Calculated properties

Within DFT (LDA), orthorhombic Cs2La2ZnCdTe6 (Amm2, no. 38) (remark: doubtful: it includes the strain energy of another functional's geometry) is found to have an energy of mixing from CsLaCdTe3 and CsLaZnTe3 in the Cmcm structure of 0.463 meV/atom.